DFT results

[PBEsol] Fe3Al5 in P4/mmm, (110) surface, 4.1 Å film: surface energy γ = 1.92 J/m²